DFT results

## S solute at the Σ5(210)[001] STGB in fcc Au, areal solute density 1/0.76 nm⁻²
RPBE results
remark: the same calculation in r2SCAN missed its lab check
ΔE_seg for the most stable segregation site, bulk Au substitutional reference (negative = attractive): -0.59 eV